Computed values

Q: What does r²SCAN give for glassy InZnAlOx (In:Zn:Al = 81:12:7) (remark: a learned potential made the glass)?
A: The static relative permittivity ε_r is 15.6.

Q: What does r²SCAN give for amorphous W80Cu15P5 (remark: a learned potential made the glass)?
A: The ρ is 16.95 g/cc, the average coordination number is 12.5, the average bond length is 2.818 Å and the formation energy E_f is 0.380 eV atom⁻¹.

Q: What does r²SCAN+D3 give for glassy As–Te–Se (27 at.% As, 10.9 at.% Te and 62 at.% Se) (remark: a learned potential made the glass)?
A: The computed electronic gap not counting tail states is 1.47 eV.

Task: estimate the r²SCAN result for glassy NbTeOx (Nb:Te = 43:57) (remark: a learned potential made the glass).
Answer: static relative permittivity ε_r 29.4

Q: What does r²SCAN+rVV10 give for glassy Si-Al-B-O-N (cation ratio Si:Al:B = 75:19:6, N/(N+O) = 0.12) (remark: a learned potential made the glass)?
A: The ρ is 2.427 g/cc, the Young modulus is 87.5 GPa, the average cation coordination is 3.98, the average bond length is 1.661 Å and the formation energy E_f is -2.68 eV atom⁻¹.

Q: What does HSE give for glassy Ge–As–Te (18 at.% Ge, 27 at.% As and 55 at.% Te) (remark: a learned potential made the glass)?
A: The computed electronic gap not counting tail states is 1.34 eV.

Q: What does r²SCAN give for glassy In–As–Se–S (17 at.% In, 22 at.% As, 24 at.% Se and 37 at.% S) (remark: a learned potential made the glass)?
A: The static relative permittivity ε_r is 14.3.

Q: What does r²SCAN with HSE06's shift give for amorphous Sb16Ge6Te78 (remark: a learned potential made the glass)?
A: The refractive index n at λ = 1550 nm is 4.817.